First-principles data

Task: estimate the r2SCAN result for a Ga atom (neighbours O at 1.80, 1.83, 1.86 and 1.87 Å; nearest metal Zn at 2.92 Å; 2.41 Å from the defect) at interstitial H (charge +1; as a hydroxyl; nearest metals Ga at 2.4 Å, In at 2.7 Å, Ga at 2.8 Å, Zn at 2.9 Å and Ga at 2.9 Å) in reduced-density amorphous InGaZnO4 (ρ = 5.53 g cm⁻³) (remark: such values missed their lab check; a learned potential made the glass).
Answer: gallium-71 quadrupolar coupling C_Q -16.4 MHz and asymmetry parameter of the nuclear quadrupole interaction 0.86